Hf9V4Si (space group P63/mmc); GGA-PBE; lattice parameter a 8.491 angstrom; lattice parameter c 8.677 angstrom
trigonal Ti2TaWN4 (space group P3m1, No. 156), biaxially strained by -1.5% in the (0001) plane; GGA-PBEsol; lattice parameter a 2.834 angstrom; lattice parameter c 11.16 angstrom; ρ 11.05 g/cm^3; average nearest-neighbor distance ⟨dNN⟩ 2.124 angstrom; distance from nitrogen to the closest atom in its first coordination shell 2.100 angstrom; largest N–ligand distance in the first coordination shell 2.223 angstrom
ferroelectric orthorhombic HfO2, [100] axis strained uniaxially by -1%; GGA-PBE; lattice parameter a 5.215 angstrom; unit cell dimension b 5.063 angstrom; lattice parameter c 5.088 angstrom; ρ 10.41 g/cm^3; average nearest-neighbor distance ⟨dNN⟩ 2.069 angstrom; distance from oxygen to the closest atom in its first coordination shell 2.041 angstrom; vs lab value: unstrained HfO2 (phase not stated): density = 10.2 g/cm³
α-Ti (space group P63/mmc), +1.6% biaxial strain in the (0001) plane; GGA-PBEsol; lattice parameter a 2.943 angstrom; lattice parameter c 4.518 angstrom; ρ 4.691 g/cm^3; average nearest-neighbor distance ⟨dNN⟩ 2.827 angstrom; distance from titanium to the closest atom in its first coordination shell 2.827 angstrom; largest Ti–ligand distance in the first coordination shell 2.943 angstrom; vs lab value: unstrained Ti (hexagonal, P63/mmc): density = 4.507 g/cm³ (298 K); unstrained Ti (α (hcp), P63/mmc): a = 2.95, c = 4.681 Å (XRD)